Simulation summary

1. bare (0001)-oriented cobalt surface, surface Co atom (bonded to 9 Co, and to Cl and W of the adsorbate; 0.1 Å above the adsorbate-free surface's top heavy atom; one of 4 alike) beside reacted WCl6 (split into Cl4W (on Co) and 2 × Cl (on Co)), coverage 1.19 per nm²: PBEsol ΔSCF on r2SCAN+rVV10 geometries (remark: its lab check passed, but had no case like this; other products may be lower; about the mean of a spin-split line) ΔBE(Co 2p3/2) vs. the substrate peak -0.21 eV